Task: estimate the LDA result for GeSc2Te4 (I-4m2).
Answer: calculated minimum direct band gap 0.150 eV